crystal, space group, functional, result
Sr₃In₂As₄, C2/m, r2SCAN+rVV10, nearest-neighbour In–As distance 2.57 Å; nearest-neighbour Sr–As distance 3.05 Å
CuMn₃O₈, R-3m, r2SCAN+U, nearest-neighbour Mn–O distance 1.90 Å; nearest-neighbour Cu–O distance 1.93 Å